Q: What does r2SCAN meta-GGA give for the (0001) surface of hexagonal Ca2Si (dicalcium silicide) (No. 194) (alternative termination)?
A: The surface energy σ is 0.9 J/m^2.

Task: estimate the r2SCAN meta-GGA result for BaSiAs2 (I-42d).
Answer: computed min. direct gap 0.90 eV

Task: estimate the r2SCAN meta-GGA result for Cu: the Cu(111) surface with 2 Cu and 1 Si added, structure b661ea.
Answer: net change in energy since the start -0.49 eV

Task: estimate the r2SCAN+rVV10 result for 6R-plumbous iodide (0001).
Answer: E_vac − E_VBM 6.5 eV